Calculated properties

| compound | system | theory | remark | result |
|---|---|---|---|---|
| isolated H2S molecule on unsupported graphene with a V10 pore (two fused hexagons removed) terminated by 8 H atoms, one per edge atom | at the maximum of the minimum-energy path through the sheet | r2SCAN+rVV10 | a lower path may be missing | 7th highest harmonic frequency from the guest-only partial Hessian 156 cm^-1 |
| one H atom on free-standing monolayer h-BN with a six-atom hole (one ring) whose 6 rim atoms each carry one H | at the maximum of the minimum-energy path through the sheet | r2SCAN+rVV10 | a lower path may be missing; changing places with one of the sheet's atoms may be far easier; changing places with one of the sheet's atoms is probably far easier | max. harmonic vib. freq. of the guest (frozen host) 414 cm^-1; 2nd highest harmonic vibrational frequency of the guest (sheet fixed) 354 cm^-1; harmonic wave number of the guest with the sheet clamped, 3rd highest mode, imaginary as negative -282 cm^-1 |
| one B atom on suspended 1H-WS2 monolayer with a closest-spaced top–bottom pair of S vacancies | at the maximum of the minimum-energy path through the sheet | r2SCAN+rVV10 | bonds of the sheet break open | max. harmonic vib. freq. of the guest (frozen host) 862 cm^-1; 2nd highest harmonic vibrational frequency of the guest (sheet fixed) 779 cm^-1; harmonic wave number of the guest with the sheet clamped, 3rd highest mode, imaginary as negative -358 cm^-1 |
| one F atom on free-standing graphene with a six-atom hole (one ring) whose 6 rim atoms are replaced by O | where it lands | r2SCAN+rVV10 | - | max. harmonic vib. freq. of the guest (frozen host) 539 cm^-1; 2nd highest harmonic vibrational frequency of the guest (sheet fixed) 281 cm^-1; harmonic frequency of the adsorbate's 3rd highest mode (substrate held fixed) 250 cm^-1 |
| one O2 molecule on free-standing monolayer h-BN with a four-atom pore (one N and its three nearest neighbours) whose 6 edge atoms are each terminated by one H | at the maximum of the minimum-energy path through the sheet | r2SCAN+rVV10 | - | max. harmonic vib. freq. of the guest (frozen host) 1509 cm^-1; 2nd highest harmonic vibrational frequency of the guest (sheet fixed) 281 cm^-1; harmonic frequency of the adsorbate's 3rd highest mode (substrate held fixed) 276 cm^-1; 4th highest harmonic frequency from the guest-only partial Hessian 159 cm^-1; 5th highest harmonic frequency from the guest-only partial Hessian 144 cm^-1 |